Calculated properties

We ran HSE06 on the (100) surface of Ba2PbF6 [Immm] (4.3 Å film) and found that its E_vac − E_VBM is 7.0 eV.

We ran LDA on a sheet of AlPSiS [P3m1] (1 layer) (remark: doubtful) and found that its E_vac − E_VBM is 6.5 eV.

When a (001)-oriented low-cristobalite beryllium fluoride surface (5.0 Å slab) is calculated with TPSS, the E_vac − E_VBM is 9.4 eV.

When the (010) surface of Ag2HgSiSe3Te [Cm] (4.2 Å film) is calculated with HSE06, the E_vac − E_VBM is 5.8 eV.

When a slab model of the (101̄0) surface of Cs₂CaCdI₆ (t ≈ 7 Å, outermost I atoms replaced with Br) is calculated with TASK, the E_vac − E_VBM is 5.7 eV.

We ran HISS on a (001)-oriented CaCoF₄ surface [#88] (10.9 Å slab) and found that its E_vac − E_VBM is 8.5 eV.

We ran vdW-DF3-opt1 on a (112̄0)-oriented CdZn₃Se₂Te₂ surface [#160] (6.3 Å slab) and found that its E_vac − E_VBM is 5.6 eV.

When a (001)-oriented CaTl₂Br₄ surface [#12] (15.8 Å slab) is calculated with sX-LDA, the E_vac − E_VBM is 6.8 eV.

We ran r2SCAN on the (11-20) surface of KNaPH [P3m1] (12.4 Å film) and found that its E_vac − E_VBM is 2.9 eV.

We ran optB88-vdW on a (101) film of RbIF (about 8 Å thick (on the ordered crystal's own axes), with K for the outermost Rb) and found that its E_vac − E_VBM is 4.5 eV.

We ran MS-PBEl on a (100)-oriented Ba₂SrCl₆ surface [#71] (10.1 Å slab) and found that its E_vac − E_VBM is 6.3 eV.

When a free-standing 2D crystal of BiSb₅SeTe₈ [#8] (N = 2 layers) is calculated with rVV10 (remark: doubtful), the E_vac − E_VBM is 5.0 eV.

We ran HSE06 on a (110)-oriented Fr₂NaAsBr₆ surface [#225] (7.8 Å slab) and found that its E_vac − E_VBM is 6.7 eV.

We ran HSE06 on a (010)-oriented BaScAuS₃ surface [#11] (7.8 Å slab) and found that its E_vac − E_VBM is 5.8 eV.

When a (112̄0)-oriented TlCdCrCl₆ surface [#149] (6.5 Å slab) is calculated with r2SCAN+rVV10, the E_vac − E_VBM is 7.2 eV.

When the (010) surface of Ba2CaWO6 [C2/m] (5.9 Å film) is calculated with r2SCAN, the E_vac − E_VBM is 5.1 eV.